DFT results

Within PBE, the (001) surface of Hf2Ti3N5 in Immm (15.3 Å film) is found to have a density of states within about 0.2 eV of the Fermi level of 0.495 states/eV per atom.
A (010)-oriented surface of Al2AsN in Cm, no. 8 (slab thickness = 8.9 Å) was studied in r2SCAN, where its electron affinity equals 3.71 eV.
Within Stillinger-Weber (force field), Cd3TeSSe in Cm, no. 8 is found to have a bulk modulus of 51 GPa.
Within PBEsol, the neutral Sb vacancy (V_Sb) (next to 1 Al and 3 In) in InAlSb2 in R3m, no. 160 (cell size N_atoms = 28) (remark: doubtful) is found to have a net spin moment of the cell of 0.158 μB and a largest spin moment on one atom of 0.011 μB.
Within LDA, Si2GeN4 in P21/m, no. 11 (remark: doubtful: it includes the strain energy of another functional's geometry) is found to have an energy of mixing from Si3N4 and Ge3N4 in the P63/m structure of 3.458 meV/atom.
Within HSE06, a (100)-oriented surface of t-zirconium oxide (slab thickness = 5.4 Å) is found to have a calculated band gap of 4.03 eV. As measured, bulk ZrO2 (tetragonal, P42/nmc) has a band gap of 5.8 eV.
Within PBEsol, a (11-20)-oriented surface of zinc germanium dinitride (ZnGeN2) in R3m, no. 160 (slab thickness = 9.5 Å) is found to have a mean distance to the nearest neighbour of 1.847 Å, a distance between the film's outermost nuclei of 8.574 Å and a shortest distance between two atoms of 1.744 Å.
Within PBE, Ti3W in Fm-3m, no. 225 (remark: doubtful: it includes the strain energy of another functional's geometry) is found to have an energy of formation of 0.07 eV/atom.